Calculations on the Cr_C defect in 4H-silicon carbide (polytype 4H, cubic-like (k) C position, uncharged, 2 unpaired e⁻, Cr displaced on relaxation to an interstitial-like position next to the vacated site, 1E20 defects/cm3) with PBEsol (partly with r²SCAN force constants) + T-matrix and Boltzmann transport (remark: the same calculation in r2SCAN missed its lab check; leaves out scattering by the defect's spin or reorientation; from a small supercell, whose images affect the defect strongly) yield a mean phonon-defect scattering rate (2 THz) of 0.80 ns⁻¹, a mean phonon-defect scattering rate (3 THz) of 5.7 ns⁻¹, a mean phonon-defect scattering rate (4 THz) of 39 ns⁻¹, a mean phonon-defect scattering rate (6 THz) of 270 ns⁻¹, a mean phonon-defect scattering rate (8 THz) of 190 ns⁻¹ and a mean phonon-defect scattering rate (12 THz) of 170 ns⁻¹.
With PBEsol (partly with r²SCAN force constants) + T-matrix and Boltzmann transport, we obtain for the C_In defect in InP (indium phosphide) (1×10²⁰ cm⁻³ defects in the -1 charge state, C displaced from the lattice site on relaxation, without phonon–carrier scattering) (remark: the same calculation in r2SCAN missed its lab check on dopants that give free carriers; the defect's scattering is probably a little low; rough, as its electronic state depends on the k-points; the force constants are rough) a mean phonon-defect scattering rate (0.5 THz) of 0.19 ns⁻¹, a mean phonon-defect scattering rate (1 THz) of 5.5 ns⁻¹, a mean phonon-defect scattering rate (1.5 THz) of 76 ns⁻¹, a mean phonon-defect scattering rate (2 THz) of 86 ns⁻¹ and a mean phonon-defect scattering rate (3 THz) of 310 ns⁻¹.